Calculated properties

| Compound | Symmetry | Case | Theory | Remark | Extrinsic diffusion activation energy (fixed vacancy concentration) [eV] |
|---|---|---|---|---|---|
| W2C | P-31m | Ta migration by the vacancy mechanism, on W's site, paired with a vacancy of W | RPBE on r2SCAN geometries | the same calculation in r2SCAN missed its lab check | 3.02 |